We ran revPBE on Ag2MnSnS4 (I-42m, no. 121) (+2% equibiaxial strain in (001), other strain components zero) and found that its maximum site-projected spin moment is 4.127 μ_B.
When Cr4OS3I4 (Pmm2, no. 25) is calculated with hybrid DFT (HSE06), the maximum site-projected spin moment is 3.165 μ_B.